ordered Sn$_{0.5}$Si$_{0.5}$Pb$_4$ [Cm] | PBEsol+D3(BJ) | volume: 37 Å³/atom